First-principles data

Zr2Pt2In in P42/mnm by r2SCAN → energy above competing phases -21 meV/atom
tetragonal Li2IBr in I-42d by HSE06 → calculated least direct gap 5.50 eV